LaSc2Ga2 in I4/mmm, no. 139, (1 0 0) face, 4.4 Å film
functional: DFT-LDA
density of states within about 0.2 eV of the Fermi level: 1.126 states/eV per atom

MgPtIn4 in I4/mcm, no. 140, (1 0 0) face, 10.3 Å film
functional: DFT (PBEsol)
remark: doubtful
density of states within about 0.2 eV of the Fermi level: 0.564 states/eV per atom